Computed values

- Sc5IrIn4(105) surface (space group P4/mmm, No. 123), Sc-terminated, with Sc3IrIn4 beneath: DFT (r2SCAN) γ_surf 1.1 J m⁻²
- NdAuAl(101) surface (space group Pnma, No. 62), Nd-terminated, with NdAu beneath: DFT (r2SCAN) γ_surf 1.0 J m⁻²
- monoclinic Ba2BiTaO6(001) surface, terminated by a half-occupied layer of Bi, with O beneath: DFT (r2SCAN) γ_surf 0.7 J m⁻²
- Ni4Ge3Si (space group P21/m), (100) surface, ending in half a plane of Ni over Ni: DFT (r2SCAN) γ_surf 1.9 J m⁻²
- La3Au4Al2(010) surface (space group C2/m, No. 12), La3Au4Al2-terminated, with La3Au4Al2 beneath: DFT (r2SCAN) γ_surf 1.2 J m⁻²
- ZrTiAs (space group I4/mmm), (103) surface, ending in half a plane of Ti over As: DFT (r2SCAN) γ_surf 2.0 J m⁻²
- MgIn3(110) surface (space group Pm-3m, No. 221), terminated by a half-occupied layer of In, with MgIn beneath: DFT (r2SCAN) γ_surf 0.5 J m⁻²
- NaSrBO3 (space group P21/c), (001) surface, ending in Na over O: DFT (r2SCAN) γ_surf 0.7 J m⁻²
- antiperovskite Mn3SnN(110) surface (space group Pm-3m, No. 221), terminated by a half-occupied layer of Mn, with MnSnN beneath: DFT (r2SCAN) γ_surf 1.2 J m⁻²
- NdAuSb (space group P63/mmc), (10-10) surface, ending in AuSb over 2 Nd: DFT (r2SCAN) γ_surf 1.0 J m⁻²
- SrGa2S4(010) surface (space group Cccm, No. 66), terminated by a half-occupied layer of Sr, with S beneath: DFT (r2SCAN) γ_surf 0.5 J m⁻²
- AlN (space group P42/mnm), (001) surface, ending in AlN over AlN: DFT (r2SCAN) γ_surf 2.9 J m⁻²
- CuBSe2(110) surface (space group C2/m, No. 12), terminated by a half-occupied layer of Cu, with B beneath: DFT (r2SCAN) γ_surf 0.3 J m⁻²
- K2CuF4 (space group Cmce), (001) surface, ending in F over K2CuF2: DFT (r2SCAN) γ_surf 0.3 J m⁻²
- LaRh2P2(101) surface (space group P4/nmm, No. 129), P-terminated, with Rh beneath: DFT (r2SCAN) γ_surf 1.0 J m⁻²
- dhcp La (space group P63/mmc), (10-10) surface, ending in half a plane of La over La: DFT (r2SCAN) γ_surf 0.8 J m⁻²
- EuAl2Ge(001) surface (space group Pnma, No. 62), Al-terminated, with EuGe beneath: DFT (r2SCAN) γ_surf 1.0 J m⁻²
- ScCuAu(110) surface (space group I4mm, No. 107), ScCuAu-terminated, with ScCuAu beneath: DFT (r2SCAN) γ_surf 1.3 J m⁻²
- PrNi (space group Cmcm), (110) surface, ending in Pr over Ni: DFT (r2SCAN) γ_surf 1.2 J m⁻²
- LaCuSi(10-10) surface (space group P63/mmc, No. 194), terminated by a half-occupied layer of La, with CuSi beneath: DFT (r2SCAN) γ_surf 1.4 J m⁻²
- Ge2O3F2 (space group P-1), (110) surface, ending in O over F (out of GeF), half a plane of F, Ge (out of GeF), Ge, O and O: DFT (r2SCAN) γ_surf 0.5 J m⁻²
- CsTmZnTe3(010) surface (space group Cmcm, No. 63), Cs-terminated, with 2 Te beneath: r2SCAN+rVV10 γ_surf 0.3 J m⁻²
- MgMo3S4(001) surface (space group P-1, No. 2), MgS-terminated, with S beneath: DFT (r2SCAN) γ_surf 0.5 J m⁻²
- Ba4RhO6(02-21) surface (space group R-3c, No. 167), terminated by a half-occupied layer of Ba2Rh, with O beneath: DFT (r2SCAN) γ_surf 0.8 J m⁻²
- Zr4Co2In5(10-1) surface (space group P2/m, No. 10), In-terminated, with In beneath: DFT (r2SCAN) γ_surf 1.2 J m⁻²
- Sc2RuIn(101) surface (space group P4/mmm, No. 123), terminated by a half-occupied layer of Ru, with Sc beneath: DFT (r2SCAN) γ_surf 1.6 J m⁻²
- Sr3W2N6(101) surface (space group I4/mmm, No. 139), WN-terminated, with N beneath: DFT (r2SCAN) γ_surf 1.0 J m⁻²
- AgInTiS3 (space group Cmcm), (011) surface, ending in S over S and In: DFT (r2SCAN) γ_surf 0.3 J m⁻²
- rock-salt YbS (space group Fm-3m), (110) surface, ending in half a plane of YbS over YbS: DFT (r2SCAN) γ_surf 1.0 J m⁻²
- Zr2N2S(0001) surface (space group P63/mmc, No. 194), terminated by a half-occupied layer of S, with Zr beneath: DFT (r2SCAN) γ_surf 1.2 J m⁻²
- Na2AgAs (space group Cmcm), (100) surface, ending in Na over AgAs: DFT (r2SCAN) γ_surf 0.4 J m⁻²
- CaNi2Si2(101) surface (space group I4/mmm, No. 139), terminated by a half-occupied layer of Ca, with Ni beneath: DFT (r2SCAN) γ_surf 1.5 J m⁻²